Computed values

HSE06 gives Ag2CdHfSe2Te2 (Fmm2, #42) (remark: without LO-TO splitting) a highest Γ-point phonon frequency of 223 cm⁻¹.